compound  space group  system  method  remark  result
tetragonal Rh2PdAuNi4Ge4  No. 107  (001)-plane biaxial strain: -0.8%  HSEsol  -  electronic DOS in a window of about ±0.4 eV centered on the Fermi energy 0.166 states/eV per atom; E(ε) − E(0) 1.623 meV/atom; mean in-plane normal stress in the tension-positive convention -2.526 GPa
tetragonal Mg8Ir2MnCu  No. 89  -  DFT (r2SCAN)  not the ground state  electronic DOS in a window of about ±0.4 eV centered on the Fermi energy 0.434 states/eV per atom; degree of spin polarisation around E_F -26.77 %; highest Γ-point phonon frequency of the simulation cell 302.4 cm^-1; maximum local spin moment 4.157 Bohr magnetons; mixing enthalpy with respect to I422 Mg4IrCu and I422 Mg4IrMn -4.749 meV/atom
tetragonal Ca2ScAg3  No. 123  -  hybrid DFT (HSE06)  -  electronic DOS in a window of about ±0.4 eV centered on the Fermi energy 0.596 states/eV per atom
FrRbSe3S  Cm  -  SG4  -  electronic DOS in a window of about ±0.4 eV centered on the Fermi energy 0.450 states/eV per atom
1T-niobium(IV) sulfide  -  -  optB88-vdW  -  electronic DOS in a window of about ±0.4 eV centered on the Fermi energy 0.534 states/eV per atom
rhombohedral Ge3InGaTe6  No. 160  lattice parameters set to Ge3BiGaTe6 values  rVV10  -  electronic DOS in a window of about ±0.4 eV centered on the Fermi energy 0.345 states/eV per atom
orthorhombic LaRh2ZnIn2  No. 66  -  DFT (PBEsol)  doubtful  electronic DOS in a window of about ±0.4 eV centered on the Fermi energy 0.665 states/eV per atom
NbMo3Pd8  C2/m  -  LDA (VWN)  -  electronic DOS in a window of about ±0.4 eV centered on the Fermi energy 0.630 states/eV per atom
Si2GeC  P-4m2  -  DFT (r2SCAN)  -  electronic DOS in a window of about ±0.4 eV centered on the Fermi energy 0.135 states/eV per atom
tetragonal Sc8Zr2MgZn  No. 139  -  r²SCAN+SOC  -  electronic DOS in a window of about ±0.4 eV centered on the Fermi energy 1.274 states/eV per atom
AlNb2MoW2  C2/m  -  DFT (LDA)  -  electronic DOS in a window of about ±0.4 eV centered on the Fermi energy 0.763 states/eV per atom
orthorhombic Co2RhNi3Cd6  No. 71  lattice parameters set to Co2RhNi3Zn6 values  LDA (VWN)  -  electronic DOS in a window of about ±0.4 eV centered on the Fermi energy 0.618 states/eV per atom
orthorhombic Al3Cu2Ni  No. 74  -  DFT (PBEsol)  -  electronic DOS in a window of about ±0.4 eV centered on the Fermi energy 0.294 states/eV per atom; Hill-averaged shear modulus G_H 70.80 GPa; Hill Young's modulus E_H 178.6 GPa; highest Γ-point phonon frequency of the simulation cell 373.0 cm^-1; mixing enthalpy with respect to P6/mmm AlCu and P6/mmm AlNi -15.92 meV/atom; VRH Poisson's ratio 0.262
tetragonal ordered MnAl0.5In0.5  No. 123  -  hybrid DFT (HSE06)  -  electronic DOS in a window of about ±0.4 eV centered on the Fermi energy 0.370 states/eV per atom; degree of spin polarisation around E_F -14.66 %; maximum local spin moment 4.355 Bohr magnetons; mixing enthalpy with respect to P4/mmm MnAl and P4/mmm MnIn 44.84 meV/atom
orthorhombic SrPd2As2  No. 69  -  hybrid DFT (HSE06)  -  electronic DOS in a window of about ±0.4 eV centered on the Fermi energy 0.324 states/eV per atom
orthorhombic AgPSe  No. 62  -  SOGGA  -  electronic DOS in a window of about ±0.4 eV centered on the Fermi energy 0.155 states/eV per atom